We ran transition-state theory on HSE06-D3(BJ)//r²SCAN+rVV10 on the reaction O-H* + GaMe3 → O-GaMe2* + CH4 (first ligand exchange) on Ge(100) (2×1) dimer surface, one OH and one H per dimer, OH on the same-side atom of successive dimers (1.28 nm² cell) (remark: r2SCAN+rVV10 missed its lab check on barriers) and found that its lg(r/s⁻¹) per free surface site, gas → TS, 1 Torr, 200 °C is 0.5, its lg(r/s⁻¹) per free surface site, gas → TS, 1 Torr, 300 °C is 0.4, its lg(r/s⁻¹) per free surface site, gas → TS, 1 Torr, 400 °C is 0.3, its log10 of the rate coefficient in s⁻¹ for crossing the barrier out of the adsorbed state at 100 °C is 0.4, its log10 of the rate coefficient in s⁻¹ for crossing the barrier out of the adsorbed state at 200 °C is 3.0 and its log10 of the rate coefficient in s⁻¹ for crossing the barrier out of the adsorbed state at 300 °C is 4.7. When the reaction SiHCl3(g) + H* → SiHCl2* + HCl(g) (exchange with a surface group; the two bonds swap partners) at a surface Si atom on H-covered Si(001)-2×1 (2.36 nm² cell) is calculated with transition-state theory on ωB97M-V//r²SCAN+rVV10 with a CCSD(T) cluster correction (remark: not checked against measurements), the lg(r/s⁻¹) per free surface site, gas → TS, 1 Torr, 400 °C is -11.8, the lg(r/s⁻¹) per free surface site, gas → TS, 1 Torr, 600 °C is -8.5, the lg(r/s⁻¹) per free surface site, gas → TS, 1 Torr, 800 °C is -6.4, the lg(r/s⁻¹) per free surface site, gas → TS, 1 Torr, 1000 °C is -5.0, the log10 of the rate coefficient in s⁻¹ for crossing the barrier out of the adsorbed state at 400 °C is -3.2 and the log10 of the rate coefficient in s⁻¹ for crossing the barrier out of the adsorbed state at 600 °C is 0.5. We ran transition-state theory on HSE06-D3(BJ)//r²SCAN+rVV10 on the reaction SiH4(g) → SiH3* + H* (dissociative adsorption) at two neighbouring rebonded atoms at a step's foot (bare Ge and bare Ge) on otherwise H-passivated Si(001)-2×1 surface with rebonded SB steps (4.73 nm² cell) (remark: r2SCAN+rVV10 missed its lab check on barriers) and found that its lg(r/s⁻¹) per free surface site, gas → TS, 1 Torr, 400 °C is 4.9, its lg(r/s⁻¹) per free surface site, gas → TS, 1 Torr, 600 °C is 4.6, its lg(r/s⁻¹) per free surface site, gas → TS, 1 Torr, 800 °C is 4.4, its lg(r/s⁻¹) per free surface site, gas → TS, 1 Torr, 1000 °C is 4.3, its log10 of the rate coefficient in s⁻¹ for crossing the barrier out of the adsorbed state at 400 °C is 11.0 and its log10 of the rate coefficient in s⁻¹ for crossing the barrier out of the adsorbed state at 600 °C is 11.2. When the etch step (*O)2SiF(OH) + HCl(g) → (*O)SiClF(OH) + *OH (HCl breaking the Si-O back bond) on amorphous SiO2 slab with an areal density of 4.1 OH per nm² (at a site where one Si atom starts bonded to F at 1.59, O at 1.59, O at 1.61, O at 1.63 Å, 1.45 nm² cell) is calculated with transition-state theory on ωB97M-V//r²SCAN+rVV10 with a CCSD(T) cluster correction (remark: r2SCAN+rVV10 missed its lab check on barriers; one patch of a glass that a learned potential made; one site of one small amorphous model; the reference surface relaxed to a lower form; the surface is metastable, as it has a lower form), the log10 of the pseudo-first-order rate constant in s⁻¹ per free site, from the gas at 1 Torr and 25 °C is -17.2, the log10 of the pseudo-first-order rate constant in s⁻¹ per free site, from the gas at 1 Torr and 250 °C is -8.9, the log10 of the pseudo-first-order rate constant in s⁻¹ per free site, from the gas at 1 Torr and 600 °C is -4.4, the log10 of the unimolecular rate constant in s⁻¹ at 25 °C, adsorbed state to transition state is -13.3, the log10 of the unimolecular rate constant in s⁻¹ at 250 °C, adsorbed state to transition state is -2.4 and the log10 of the unimolecular rate constant in s⁻¹ at 600 °C, adsorbed state to transition state is 3.4.